{"compound": "amorphous indium gallium zinc oxide with an atomic ratio of In:Ga:Zn = 1:4:1", "system": "In atom (neighbours O at 2.01, 2.04, 2.16, 2.17 and 2.38 Å; nearest metal Ga at 3.00 Å; 2.17 Å from the defect) at an O vacancy (charge +1; the missing O was bonded to 1 In and 2 Ga; nearest metals Ga at 1.8 Å, Ga at 1.9 Å, In at 2.2 Å, Ga at 3.0 Å and Ga at 3.2 Å)", "method": "r2SCAN meta-GGA", "remark": "not checked against measurements; a learned potential made the glass; this method's Ga and In couplings were 30 to 70% too small in two measured radicals; the isotropic part lacks core polarization; this form is never the stable one in HSE06", "isotropic ¹¹⁵In hyperfine coupling [MHz]": 153, "principal ¹¹⁵In hyperfine value (smallest in size) [MHz]": 145, "principal ¹¹⁵In hyperfine value (middle in size) [MHz]": 146, "principal ¹¹⁵In hyperfine value (largest in size) [MHz]": 170}
{"compound": "amorphous SiO₂ with 4.1 OH per 100 Å² of surface", "system": "reaction O-H* + HfCp(NMe2)3 → O-Hf(C5H5)(NMe2)2* + HNMe2 (HfCp(NMe2)3 = (cyclopentadienyl)tris(dimethylamido)hafnium) at a full inhibitor layer of acetic acid (bound by AcOH + OH* → C2H3O2* + H2O; 3.4 per nm²), less one molecule per cell,, 1.45 nm² slab cell, gas phase at 10 Pa", "method": "transition-state theory on optB88-vdW//r2SCAN+rVV10", "remark": "not checked against measurements; from a constrained structure, not a true saddle; one patch of a glass that a learned potential made; the slab has a lower form; with estimated vibrations", "Arrhenius activation energy of the reaction from the adsorbed state (250 °C) [eV]": 0.56, "log10 of the rate constant of the reaction from the adsorbed state in s⁻¹ (250 °C)": 4.9, "log10 of the reverse rate constant in s⁻¹ (250 °C)": 1.8, "log10 of the reaction probability per collision (250 °C)": -3.7}
{"compound": "H interstitial in amorphous In-Ga-Zn-O (In:Ga:Zn = 5:1:3)", "system": "EF at the CBM, referenced to ½H₂", "method": "HISS", "remark": "a learned potential made the glass; not checked against measurements", "standard deviation over samples of the formation energy at the most stable site (charge +1) [eV]": 0.13, "standard deviation over samples of the formation energy at the most stable site (charge -1, counting only the hydride at -1) [eV]": 0.33}
{"compound": "orthorhombic lanthanum tritelluride (LaTe₃)", "space_group": "Cmcm, no. 63", "system": "r2SCAN-optimized geometry with lattice parameters a < c < b", "method": "HSE06 hybrid DFT", "remark": "without dispersion, so weakly bound layers or chains may lie too far apart", "ballistic conductance per area (across the (001) plane) [×10¹⁵ S/m²]": 0.470, "ballistic conductance per area (across the (100) plane) [×10¹⁵ S/m²]": 0.470, "ballistic conductance per area (across the (010) plane) [×10¹⁵ S/m²]": 0.0217, "ballistic conductance per area (across the (110) plane) [×10¹⁵ S/m²]": 0.464, "ballistic conductance per area (across the (101) plane) [×10¹⁵ S/m²]": 0.391, "ballistic conductance per area (across the (011) plane) [×10¹⁵ S/m²]": 0.464}
{"compound": "amorphous Ta2O5 with 4.7 OH per nm²", "system": "reaction [C6H6N]* + MoO2Cl2 → Cl* + [C6H6N]MoO2Cl at a full inhibitor layer of aniline (bound by aniline + OH* → C6H6N* + H2O; 3.9 per nm²), less one molecule per cell,, 1.27 nm² cell", "method": "r2SCAN+rVV10", "remark": "one patch of a glass that a learned potential made; the slab has a lower form", "reacting Mo-N distance at the transition state [Å]": 2.47, "reacting Cl-Ta distance at the transition state [Å]": 3.50, "reacting Mo-Cl distance at the transition state [Å]": 2.35, "reacting N-Ta distance at the transition state [Å]": 2.10}
{"compound": "amorphous indium gallium zinc oxide with an atomic ratio of In:Ga:Zn = 1:1:4", "system": "O atom (bonded to 1 In, 1 Ga and 1 Zn; 3.12 Å from the defect) at an O vacancy holding one H (charge +1; as H on metal; the missing O was bonded to 1 In and 3 Zn; nearest metals Zn at 1.9 Å, Zn at 1.9 Å, Zn at 1.9 Å, In at 2.4 Å and Zn at 3.4 Å)", "method": "r2SCAN meta-GGA", "remark": "not checked against measurements; a learned potential made the glass; without the cell's charged background, about 0.2 eV higher per unit of positive charge; with the core hole its sign may differ", "initial-state O 1s binding-energy shift (relative to its element's mean in the defect-free film) [eV]": 0.04, "initial-state O 1s binding-energy shift (relative to the same atom without the defect) [eV]": 0.07}
{"compound": "gas-phase reaction Sn(GeH3)Cl3 → SnCl3 + GeH3", "method": "r2SCAN-D4//PBE0-D3(BJ)", "bond dissociation enthalpy at 298 K [kJ/mol]": 238.8}
{"compound": "cubic iridium (Ir)", "space_group": "Fm3̄m, no. 225", "system": "[011]-oriented step edge on the (100) face, obtained from the unreconstructed stepped (7 1̄ 1) surface with single-layer steps and 9.5 Å terraces", "method": "GGA-PBEsol", "remark": "such dipoles came out smaller than the few measured ones", "step dipole moment per period (positive if it lowers the work function) [D]": 0.122}
{"compound": "ScAl7N8", "space_group": "Cm", "system": "interstitial Ru, an ordered alloy", "method": "DD-RSH-CAM", "remark": "a lower state may be missing; this method missed its lab check on levels", "zero phonon line (hole capture at charge +1) [eV]": 3.73, "relaxation energy (hole capture at charge +1) [eV]": 1.60, "emission peak if radiative (hole capture at charge +1) [eV]": 2.13, "emission width at 300 K (hole capture at charge +1) [eV]": 0.76}
{"compound": "isolated neutral Li–Mg diatomic system", "system": "different orbitals for different spins, lowest state found", "method": "scalar-relativistic r2SCAN", "expectation value of S² (0.6 Å apart)": 0.78, "expectation value of S² (0.7 Å apart)": 0.79, "expectation value of S² (0.8 Å apart)": 0.80, "expectation value of S² (0.9 Å apart)": 0.81, "expectation value of S² (1 Å apart)": 0.81, "expectation value of S² (1.1 Å apart)": 0.81}
{"compound": "Si2N2O", "space_group": "Cmc21", "system": "vacancy of N next to a vacancy of Si, charge +1, spin 1, about C1 symmetry, nucleus: Si with 1 O at 1.61 Å and 3 N at 1.70 to 1.95 Å, 6.61 Å from the atom with the most spin", "method": "PBEsol on HSE06 geometries", "remark": "the isotropic part lacks core polarization", "isotropic ²⁹Si hyperfine coupling a [MHz]": -8.61, "axial ²⁹Si hyperfine coupling b (A∥ = a + 2b) [MHz]": -1.32}
{"compound": "gaseous MoO(OB(OSiH3)2)(OH)Br2", "method": "ωB97X-D3(BJ)", "dipole moment [D]": 1.90}
{"compound": "amorphous InGaZnO₄ generated with a cooling rate of 270 K/ps", "system": "In atom (bonded to 6 O; 3.57 Å from the defect) at interstitial H (charge -1; as H on metal; nearest metals Zn at 1.7 Å, In at 1.8 Å, Ga at 3.0 Å, Zn at 3.0 Å and Ga at 3.5 Å)", "method": "r2SCAN meta-GGA", "remark": "not checked against measurements; a learned potential made the glass; usually not the lowest form at this charge; without the cell's charged background, about 0.2 eV higher per unit of positive charge; with the core hole its sign may differ", "initial-state In 1s binding-energy shift (relative to its element's mean in the defect-free film) [eV]": 0.09, "initial-state In 1s binding-energy shift (relative to the same atom without the defect) [eV]": -0.01}
{"compound": "wurtzite AlN with Mg on 16.7% of the cation sites and Ta on 8.33% of the cation sites", "system": "stress-free, one quasi-random Al36Mg8Ta4N48 cell", "method": "HSE06 on r2SCAN+rVV10 geometries", "remark": "this method missed its lab check", "calculated band gap (counting any defect levels) [eV]": 3.2}
{"compound": "cubic ScCu₄Sn", "space_group": "F4̄3m, no. 216", "system": "structure optimized with r2SCAN", "method": "LAK + Boltzmann transport with a constant relaxation time", "remark": "the same calculation in r2SCAN missed its lab check on Hall coefficients for a constant mean free path; the lattice has imaginary phonons at 295 K in one or more functionals", "ordinary weak-field Hall coefficient at 295 K (negative if electron-like) [×10⁻¹⁰ m³/C]": -3.88}
{"compound": "bare monoclinic-phase HfO₂ (1̄11) substrate", "system": "C atom (in C4H12NSi; bonded to 3 H and N; one of 2 alike) of reacted SiMe2(NMe2)2 (split into C4H12NSi (on Hf and O) and C2H6N (on Hf)), surface coverage 0.76 nm⁻²", "method": "r2SCAN ΔSCF on r2SCAN+rVV10 geometries", "remark": "its lab check passed, but had no case like this; other products may be lower", "core-level C 1s binding energy (from the vacuum level of the adsorbate-free surface, calibrated to one measured line) [eV]": 291.29}